Calculated properties

Formula & Symmetry & Case & Method & Remark & Local magnetic moment on Mn [μ_B] & Local magnetic moment on C [μ_B] \\
\hline
Ir & No. 225 & Mn_Ir-C_i pair, supercell of 108 sites, pair distance 2.05 Å, 4 shared host neighbours, C with 5 neighbouring Ir & r²SCAN & the functionals find different magnetic states & 3.45 & 0.04 \\